1. Ir<sub>4</sub>SbAs<sub>3</sub>Te<sub>4</sub> (Cm, monoclinic): PBEsol heat of formation -0.39 eV atom⁻¹
2. K3YLu2Te6 (C2/m): WC (remark: doubtful: it includes the strain energy of another functional's geometry) heat of formation -1.34 eV atom⁻¹
3. Cu<sub>3</sub>K<sub>2</sub>RbAs<sub>2</sub> (R-3m, rhombohedral): r²SCAN+D4 heat of formation -0.35 eV atom⁻¹
4. MgCuIn (F-43m): LDA heat of formation -0.10 eV atom⁻¹
5. KSbTe2 (R3m): r²SCAN+D4 heat of formation -0.59 eV atom⁻¹
6. W<sub>2</sub>Ti<sub>2</sub>CN (I-4m2, tetragonal): HSE06 (remark: doubtful: it includes the strain energy of another functional's geometry) heat of formation -0.58 eV atom⁻¹
7. TaTi<sub>2</sub> (Cmcm, orthorhombic): HSE06 heat of formation 0.10 eV atom⁻¹
8. PdLiCsO<sub>2</sub> (C2/m, monoclinic): PBEsol heat of formation -1.13 eV atom⁻¹
9. ZnInTi<sub>2</sub> (P4/mmm, tetragonal): PET-OMat-S (machine-learned potential) heat of formation -0.18 eV atom⁻¹
10. InZnFe<sub>4</sub>Ti<sub>6</sub> (I4/mmm, tetragonal): BLYP (remark: doubtful: it includes the strain energy of another functional's geometry) heat of formation -0.26 eV atom⁻¹
11. PtSnTiSe<sub>6</sub> (Cm, monoclinic): MACE-MPA-0+D3(BJ) (machine-learned potential) heat of formation -0.61 eV atom⁻¹
12. Ga<sub>2</sub>InTeSSe (Cm, monoclinic): r²SCAN+D3(BJ) heat of formation -0.58 eV atom⁻¹
13. MoWNb<sub>2</sub> (C2/m, monoclinic): HSE06 heat of formation -0.06 eV atom⁻¹
14. NaSe (Immm): mBEEF (remark: doubtful: it includes the strain energy of another functional's geometry) heat of formation -0.89 eV atom⁻¹ [expt.: NaSe (P-62m): formation enthalpy = -194.2 kJ/mol]
15. Cr8MgGa (P-1): MACE-MPA-0 (machine-learned potential) heat of formation 0.17 eV atom⁻¹
16. Na<sub>2</sub>RbCsSe<sub>2</sub> (P4mm, tetragonal): r²SCAN+D3(BJ) heat of formation -1.34 eV atom⁻¹